Calculated properties

* InFeNP [Pmm2], +1.5% biaxial strain in the (001) plane: WC density of states within about 0.2 eV of the Fermi energy 0.551 states/eV per atom, average band velocity magnitude at E_F 3.608 10⁵ m/s